harmonic transition-state theory on r2SCAN+rVV10//rev-vdW-DF2 run on dissociation of adsorbed CH3OH into adsorbed CH2OH and H on Br-precovered Mo(321) (6.3 Br atoms per nm²), 1.11 nm² of surface per periodic cell (remark: the same calculation in rev-vdW-DF2 missed its lab check on clean surfaces' barriers; the layer rearranges into a higher form than its reference, and a lower one may exist) finished: log10 of the forward rate constant in s⁻¹ (200 °C) = 2.0, log10 of the forward rate constant in s⁻¹ (300 °C) = 3.9, log10 of the forward rate constant in s⁻¹ (400 °C) = 5.2, log10 of the backward rate constant in s⁻¹ (300 °C, per site at unit coverages) = 3.6
harmonic transition-state theory on r2SCAN+rVV10//rev-vdW-DF2 run on Al(N(CH3)2)Br* → Al(N(CH3)2)* + Br* on the Al-terminated D0_23-ZrAl3(110) surface (remark: the same calculation in rev-vdW-DF2 missed its lab check on barriers) finished: log10 of the forward rate constant in s⁻¹ (200 °C) = 6.1, log10 of the forward rate constant in s⁻¹ (300 °C) = 7.2, log10 of the forward rate constant in s⁻¹ (400 °C) = 8.0, log10 of the backward rate constant in s⁻¹ (300 °C, per site at unit coverages) = 10.4
harmonic transition-state theory on RPBE//rev-vdW-DF2 run on the reaction Ru(C2H5)Cp(CO)2* → Ru(C2H5)(CO)2* + (Cp)* on Ru(0001) precovered with 1.3 (Cp) per nm², 1.59 nm² cell (remark: no saddle, and the path may rise further; may be too fast, as any rise to the separated fragments isn't counted) finished: log10 of the forward rate constant in s⁻¹ (200 °C) = 5.7, log10 of the forward rate constant in s⁻¹ (300 °C) = 7.0, log10 of the forward rate constant in s⁻¹ (400 °C) = 7.8, log10 of the reaction probability per collision from the gas (300 °C, if the layer doesn't block it) = -10.4
harmonic transition-state theory on rev-vdW-DF2 run on reaction IrCp(CO)2* + O* → Ir(cyclo[CCHCHCHCH])(CO)2* + OH* on Ir(111) precovered with 7.4 O per nm², 1.61 nm² of surface per periodic cell (remark: this method missed its lab check on clean surfaces' barriers; may be too fast, as any rise to the separated fragments isn't counted) finished: log10 of the forward rate constant in s⁻¹ (200 °C, per site at unit coverages) = -5.0, log10 of the forward rate constant in s⁻¹ (300 °C, per site at unit coverages) = -1.9, log10 of the forward rate constant in s⁻¹ (400 °C, per site at unit coverages) = 0.3
harmonic transition-state theory on optB88-vdW//rev-vdW-DF2 run on reaction AlH2(EtCp)* → AlH2* + (EtCp)* on Al-terminated Ni2Al3(10-11) (remark: the same calculation in rev-vdW-DF2 missed its lab check on barriers; an adsorbate's ring lies on the surface, and has nearly left its metal) finished: log10 of the forward rate constant in s⁻¹ (200 °C) = 10.2, log10 of the forward rate constant in s⁻¹ (300 °C) = 11.2, log10 of the forward rate constant in s⁻¹ (400 °C) = 11.9
harmonic transition-state theory on rev-vdW-DF2 run on reaction CHCHCHCHCH* + O* → CHCHCCHCH* + OH* on the Rh(100) surface (remark: this method missed its lab check on barriers) finished: log10 of the forward rate constant in s⁻¹ (200 °C, per site at unit coverages) = 0.6, log10 of the forward rate constant in s⁻¹ (300 °C, per site at unit coverages) = 2.8, log10 of the forward rate constant in s⁻¹ (400 °C, per site at unit coverages) = 4.4, log10 of the backward rate constant in s⁻¹ (300 °C, per site at unit coverages) = -0.7
harmonic transition-state theory on r2SCAN+rVV10//rev-vdW-DF2 run on reaction Cu(Me-amd)* → Cu(CH3NC(CH3)NCH2)* + H* on Al-terminated θ-CuAl2(001) precovered with 16.4 H per nm², 1.46 nm² cell, Me-amd: N,N'-dimethylacetamidinate (remark: the same calculation in rev-vdW-DF2 missed its lab check on clean surfaces' barriers; the surface itself rearranges; the layer rearranges into a higher form than its reference, and a lower one may exist; an adsorbed state may be short-lived; it may split as it lands; the barrier may be too high, as the path starts above the reactants' lowest state; the search may have missed a lower arrangement of the layer; may include a further rebuilding of the surface; may be too fast, as any rise to the separated fragments isn't counted) finished: log10 of the forward rate constant in s⁻¹ (200 °C) = -1.8, log10 of the forward rate constant in s⁻¹ (300 °C) = 0.6, log10 of the forward rate constant in s⁻¹ (400 °C) = 2.4